Q: What does LAK + Landauer transport give for the Σ21 (4-21)[11-2] symmetric tilt grain boundary in fcc Cu (remark: the same calculation in r2SCAN missed its lab check)?
A: The areal resistance is 0.108 fΩ m², the average reflection probability R is 11.0 % and the Landauer conductance per unit area is 1.017 ×10¹⁵ S/m².

Q: What does LAK + Landauer transport give for the (11-23)[1-100] symmetric tilt grain boundary in hcp Ru (remark: the same calculation in r2SCAN missed its lab check)?
A: The areal resistance is 0.656 fΩ m², the average reflection probability R is 53.4 % and the Landauer conductance per unit area is 0.8137 ×10¹⁵ S/m².

Q: What does PBEsol + Landauer transport give for the hcp Os (21-33) twin boundary (remark: the same calculation in r2SCAN missed its lab check)?
A: The areal resistance is 0.893 fΩ m², the average reflection probability R is 55.3 % and the Landauer conductance per unit area is 0.6191 ×10¹⁵ S/m².

Task: estimate the PBEsol + Landauer transport result for the asymmetric 61.9° grain boundary (1 -5 5)/(-7 -1 1) (Σ17) in L12 Al3Li (remark: the same calculation in r2SCAN missed its lab check on pure metals' clean boundaries).
Answer: areal resistance 0.795 fΩ m², average reflection probability R 43.0 % and Landauer conductance per unit area 0.5412 ×10¹⁵ S/m²

Task: estimate the r2SCAN + Landauer transport result for the bcc Ta/fcc Rh heterointerface with Ta(110) ∥ Rh(111) as the contact planes (layers listed bottom to top, 9:11 commensurate supercell, up to 0.3% strain, close-packed directions misaligned by 5° between successive crystals) (remark: this method missed its lab check; an idealized interface; it has moments that may be an artifact).
Answer: areal resistance 0.855 fΩ m², average reflection probability R for electrons incident from the lower Ta side 57.4 %, R̄ (incident from top Rh) 66.9 % and Landauer conductance per unit area 0.7275 ×10¹⁵ S/m²

Task: estimate the LAK + Landauer transport result for the bcc Mo(110) / 7 atomic planes of Ta-terminated WC-type TaN(0001) / bcc Mo(110) junction (stack given from the bottom up, 15/14/15 in-plane cell matching, maximum strain 0.9%, parallel close-packed rows) (remark: the same calculation in r2SCAN missed its lab check on sharp joins of pure metals; an idealized interface).
Answer: areal resistance 40.7 fΩ m², average reflection probability R 97.8 % and Landauer conductance per unit area 0.02407 ×10¹⁵ S/m²

Q: What does LAK + Landauer transport give for the Σ57 (227)[1-10] symmetric tilt grain boundary in CsCl-type NiAl (remark: the same calculation in r2SCAN missed its lab check on pure metals' clean boundaries)?
A: The areal resistance is 0.550 fΩ m², the average reflection probability R is 35.7 % and the Landauer conductance per unit area is 0.6486 ×10¹⁵ S/m².

Task: estimate the r2SCAN + Landauer transport result for the bcc Mo(110) / 7 atomic planes of hcp Ti(0001) / bcc Mo(110) junction (listed from the bottom up, matched at 15:14:15 surface cells, strained by up to 0.9%, close-packed rows parallel) (remark: this method missed its lab check on sharp joins of pure metals; an idealized interface).
Answer: areal resistance 3.77 fΩ m², average reflection probability R 81.3 % and Landauer conductance per unit area 0.2154 ×10¹⁵ S/m²